formula	space group	system	functional	electron affinity [eV]	experiment
AlP (aluminum phosphide)	-	(110)-oriented film, thickness: approx. 10 Å	PBE	4.73	-
Ba3GaN3 (barium gallium nitride)	P6_3/m	(0001) slab, slab thickness = 8.5 Å	PBEsol	2.36	-
AgP2SbSe6	C2	freestanding sheet, 1-layer	r2SCAN+rVV10	3.99	-
alpha-SnO	P4/nmm	sheet, 2 layers	PBE+rVV10L	3.57	SnO (P4/nmm): electron affinity 3.8 eV (printed film about 4 nm thick, UPS)
In4AlAs5 (indium aluminum arsenide)	I-4m2	(100) slab, slab thickness = 6.4 Å	r2SCAN	4.63	-
MgSiO3	C2/m	(100) slab, slab thickness = 20.7 Å	PBE	3.16	-
chalcopyrite CdSiAs2	-	(110) slab, slab thickness = 4.2 Å	HSE06@PBE	4.10	CdSiAs2 (chalcopyrite, I-42d): electron affinity 3.85 eV
AlAs (aluminum arsenide)	-	(110)-oriented film, ~8 Å thick, outermost As replaced by Sb	PBEsol	4.32	-